PdPtSi₂ in No. 26 (+3.6% equibiaxial strain in (010)) was studied in DFT (PBEsol), where its volume per atom equals 15.2 Å³ per atom.
Within GFN1-xTB (tight binding), GeSi₆C in No. 6 (+3% equibiaxial strain in (010)) is found to have a D(E) averaged from about 0.2 eV below to about 0.2 eV above EF of 0.145 states/eV per atom, an E(ε) − E(0) of 19.59 meV/atom and a ⟨σ∥⟩ (tension positive) of 5.222 GPa.
Within DFT (PBE), HgCdSSe in No. 156 is found to have a lowest Γ-point phonon frequency excluding acoustic modes (imaginary reported as negative) of 27.58 cm⁻¹.
Within DFT (PBEsol), Hf2TiO6 in I4/mmm (at 8 GPa) is found to have a volume per atom of 9.9 Å³ per atom.